First-principles data

1. Mg2AuAg (Fm-3m), (110) surface, 6.9 Å film: DFT (LDA) (remark: doubtful) density of electronic states g(E) within roughly 0.2 eV on either side of the Fermi level 0.409 states/eV per atom
2. Mg4CuZn, (100) thin film, thickness ~13 Å, Ca replacing the outermost Mg atoms: DFT (LDA) density of electronic states g(E) within roughly 0.2 eV on either side of the Fermi level 0.513 states/eV per atom
3. Ni3C (P6322): DFT-r2SCAN density of electronic states g(E) within roughly 0.2 eV on either side of the Fermi level 0.616 states/eV per atom
4. (10-11)-oriented CaMg3 surface (P63/mmc), 11.8 Å thick: MS-PBEl density of electronic states g(E) within roughly 0.2 eV on either side of the Fermi level 0.627 states/eV per atom
5. Rb2RuCl4Br2 (I4/mmm), (100) surface, 10.7 Å film: DFT-PBEsol density of electronic states g(E) within roughly 0.2 eV on either side of the Fermi level 0.694 states/eV per atom, spin polarization ratio near the Fermi energy -99.95 %, max. atomic spin moment ms 1.334 μ_B
6. Ba2SrSn2Sb4 (C2/m): r2SCAN+rVV10 density of electronic states g(E) within roughly 0.2 eV on either side of the Fermi level 0.256 states/eV per atom
7. AuAg5 (P-62m), (10-10) surface, 8.6 Å film: GAM density of electronic states g(E) within roughly 0.2 eV on either side of the Fermi level 0.358 states/eV per atom
8. PuRh3 (Pm-3m), (111) surface, 11.4 Å film: LDA (VWN) density of electronic states g(E) within roughly 0.2 eV on either side of the Fermi level 4.559 states/eV per atom